Simulation summary

NiZnZr₂ (P4/mmm) | r2SCAN | relative change in magnetic moment per unit volumetric strain, (dM/M)/(dV/V): 3.17 | bulk modulus B: 121 GPa
CdNdTl (P6₃/mmc) | r2SCAN (remark: 4f moments left out) | relative change in magnetic moment per unit volumetric strain, (dM/M)/(dV/V): -2.43 | bulk modulus B: 56.8 GPa
GeInLaMg₂ (I4mm) | r2SCAN | relative change in magnetic moment per unit volumetric strain, (dM/M)/(dV/V): 2.48 | bulk modulus B: 56.7 GPa
CoGa₂Sc₆ (P6̄2m) | r2SCAN | relative change in magnetic moment per unit volumetric strain, (dM/M)/(dV/V): 0.49 | bulk modulus B: 76.5 GPa